{"formula": "cristobalite-like germanium diselenide", "sg": "I4̄2d", "case": "carbon-on-selenium substitution (C_Se)", "xc": "DD-RSH-CAM", "remark": "a further charge may be stable", "highest stable charge [e]": 0.00, "lowest stable charge [e]": -2}
{"formula": "3C-silicon carbide", "sg": "F4̄3m", "case": "palladium-on-silicon substitution (Pd_Si)", "xc": "DD-RSH-CAM", "highest stable charge [e]": 2, "lowest stable charge [e]": -1}
{"formula": "ordered Hf₀.₅Zr₀.₅O₂", "sg": "P2₁", "case": "gallium-on-hafnium substitution (Ga_Hf), atomically ordered alloy", "xc": "r2SCAN with HSE06 band edges", "remark": "a further charge may be stable; this method missed its lab check", "highest stable charge [e]": 1, "lowest stable charge [e]": -1}
{"formula": "anatase titanium dioxide", "sg": "I4₁/amd", "case": "fluorine-on-oxygen substitution (F_O)", "xc": "r2SCAN with HSE06 band edges", "remark": "a further charge may be stable; this method missed its lab check", "highest stable charge [e]": 1, "lowest stable charge [e]": 0.00}
{"formula": "2H-tungsten diselenide", "sg": "P6₃/mmc", "case": "potassium in an interstitial position (Kᵢ)", "xc": "DFT-HSE06", "remark": "a lower state may be missing; this method missed its lab check", "highest stable charge [e]": 1, "lowest stable charge [e]": 0.00}
{"formula": "zinc-blende aluminum arsenide", "case": "vanadium-on-aluminum substitution", "xc": "DD-RSH-CAM", "remark": "this method missed its lab check", "highest stable charge [e]": 0.00, "lowest stable charge [e]": -1}
{"formula": "zirconia", "sg": "P4₂/nmc", "case": "iridium-on-zirconium substitution (Ir_Zr)", "xc": "DFT-HSE06", "remark": "a further charge may be stable", "highest stable charge [e]": 7, "lowest stable charge [e]": -3}
{"formula": "monoclinic HfO2", "sg": "P21/c", "case": "interstitial Ni", "xc": "r2SCAN with HSE06 band edges", "remark": "a lower state may be missing; a further charge may be stable", "highest stable charge [e]": 3, "lowest stable charge [e]": 0.00}
{"formula": "Sn on In's site beside a vacancy of Se in free-standing monolayer InSe", "xc": "dielectric-dependent range-separated hybrid r2SCAN", "highest stable charge [e]": 1, "lowest stable charge [e]": -1}
{"formula": "α-silicon nitride", "sg": "P31c", "case": "platinum-on-silicon substitution (Pt_Si), 6c Wyckoff site, 4 N neighbors, mean distance 1.74 Å", "xc": "r2SCAN with HSE06 band edges", "highest stable charge [e]": 2, "lowest stable charge [e]": -4}
{"formula": "indium gallium zinc oxide", "sg": "R3m", "case": "tantalum-on-indium substitution (Ta_In)", "xc": "DFT-HSE06", "remark": "a further charge may be stable", "highest stable charge [e]": 2, "lowest stable charge [e]": 0.00}
{"formula": "rutile germanium dioxide", "sg": "P4₂/mnm", "case": "arsenic-on-oxygen substitution (As_O)", "xc": "DD-RSH-CAM", "remark": "a further charge may be stable; this method missed its lab check", "highest stable charge [e]": 5, "lowest stable charge [e]": -1}
{"formula": "zinc-blende ZnSe", "sg": "F4̄3m", "case": "silver-on-zinc substitution (Ag_Zn)", "xc": "DFT-HSE06", "remark": "a further charge may be stable", "highest stable charge [e]": 0.00, "lowest stable charge [e]": -1}
{"formula": "B3 aluminum antimonide", "case": "hydrogen in an interstitial position (Hᵢ)", "xc": "DD-RSH-CAM", "remark": "this method missed its lab check", "highest stable charge [e]": 1, "lowest stable charge [e]": -1}
{"formula": "2H-tungsten disulfide", "sg": "P6₃/mmc", "case": "carbon-on-tungsten substitution (C_W)", "xc": "DD-RSH-CAM", "highest stable charge [e]": 0.00, "lowest stable charge [e]": -2}
{"formula": "rutile tin dioxide", "sg": "P4₂/mnm", "case": "nickel in an interstitial position (Niᵢ)", "xc": "r2SCAN with HSE06 band edges", "remark": "a lower state may be missing; a further charge may be stable", "highest stable charge [e]": 3, "lowest stable charge [e]": 1}